crystal, symmetry, theory, remark, ΔE_mix vs. Fm-3m Cs2InCrCl6 and Fm-3m Cs2InCrI6 [meV per atom]
tetragonal ClCrCs2I5In, I4mm, r²SCAN, not the ground state; doubtful: the cell and its end members may not have kept one structure, 8.740